With DFT-r2SCAN, we obtain for InNi₂Ho₂ (space group P4/mbm) a Drude plasma frequency of 3.92 eV, a root-mean-square Fermi velocity of 4.49 ×10⁵ m/s, a bulk resistivity × electron mean free path of 15.7 ×10⁻¹⁶ Ω m², a minimum plasma frequency of 3.58 eV, a highest plasma frequency ωp in any direction of 4.52 eV and a figure of merit ρλ along the optimal transport axis of 12.5 ×10⁻¹⁶ Ω m².
Calculations on CoY₄ (space group Fdd2) with DFT-r2SCAN yield a Drude plasma frequency of 1.68 eV, a root-mean-square Fermi velocity of 1.82 ×10⁵ m/s, a bulk resistivity × electron mean free path of 36.1 ×10⁻¹⁶ Ω m², a minimum plasma frequency of 1.39 eV, a highest plasma frequency ωp in any direction of 2.07 eV and a figure of merit ρλ along the optimal transport axis of 27.0 ×10⁻¹⁶ Ω m².
With DFT-HSE06, we obtain for N₂H₈OsBr₆ (space group I4/mmm) a computed VBM–CBM gap of 1.33 eV.
With r²SCAN+rVV10, we obtain for BiAgK₂ (space group Cmcm) an E_hull of 0.0 meV per atom, an atomisation energy per atom of 2.29 eV/atom, a D_calc of 4.72 g/cm³ and a heat of formation with spin-orbit effects included of -0.386 eV/atom.